* HgTiTeO6 (space group P312): r2SCAN+rVV10 formation energy from the elements -1.7 eV per atom
* Heusler Rh₂MnSn: DFT-r2SCAN formation energy from the elements -0.6 eV per atom
* CsBa4Sn4 (space group Pmmn): r2SCAN+rVV10 formation energy from the elements -0.7 eV per atom
* triclinic Cd₁₆InGe₈Si₈P₃₁ (space group P1): r2SCANh formation energy from the elements -0.2 eV per atom
* tetragonal Zr₂NiGe₂PS (space group P4/nmm): DFT-r2SCAN formation energy from the elements -1.1 eV per atom
* orthorhombic Hg₂CdSeS₂ (space group Cmc2₁): HSE06+D3 formation energy from the elements -0.4 eV per atom
* hexagonal SmZr₂N₃ (space group P6₃mc): DFT-r2SCAN formation energy from the elements -1.9 eV per atom
* monoclinic Na₂YBiTe₄ (space group P2/m): r2SCAN+rVV10 formation energy from the elements -1.1 eV per atom
* orthorhombic Ti₂Fe₄AlSiH (space group Pmmm): DFT-r2SCAN formation energy from the elements -0.3 eV per atom
* orthorhombic BeSiN₂ (space group Pmc2₁): DFT-HSE06 formation energy from the elements -1.3 eV per atom
* orthorhombic K₂SiO₃ (space group Cmcm): DFT-r2SCAN formation energy from the elements -2.5 eV per atom; vs measured: K2SiO3 (orthorhombic): formation enthalpy -1542 kJ/mol
* CoGa3O6 (space group P21/m): DFT-r2SCAN formation energy from the elements -1.9 eV per atom